Crystal, Space group, Case, Theory, Remark, ⁹¹Zr hyperfine interaction tensor eigenvalue closest to zero [MHz], Intermediate-magnitude principal value of the ⁹¹Zr hyperfine tensor [MHz], Zirconium-91 principal hyperfine coupling (largest in magnitude) [MHz]
monoclinic ZrO2, P21/c, "hafnium–carbon defect pair (Hf_Zr–C_O), charge -1, spin 1/2, on the O site with 4 Zr at a mean 2.21 Å, about C1 symmetry, nucleus: Zr with 6 O at 2.06 to 2.33 Å and 1 C at 2.19 Å, 2.19 Å from the atom with the most spin", hybrid DFT (HSE06), this charge is never the stable one; the isotropic part is numerically unsure by about 3 MHz; the isotropic part lacks core polarization, -27.6, -30.4, -50.6